First-principles data

Calculations on a top Al atom (originally bonded to 3 F and 3 O) carrying 1 CO on fluorinated α-Al2O3(0001), θ(F) = 10.2 nm⁻² (1.37 nm² supercell with the surface rebuilt) with r2SCAN+rVV10 (remark: the surface has many rebuilt forms, and lower ones may exist) yield an outward displacement of the Al atom of 0.01 angstrom.